When AlH2F* → AlH2* + F* on Ru(0001) is calculated with rev-vdW-DF2 (remark: this method puts whole depositions too far uphill), the surface reaction energy ΔE, each adsorbate in its own cell is 1.83 eV. When CH2* → CH* + H* on Mo(111) is calculated with r2SCAN+rVV10//rev-vdW-DF2 (remark: not checked against measurements), the surface reaction energy ΔE, each adsorbate in its own cell is -0.56 eV.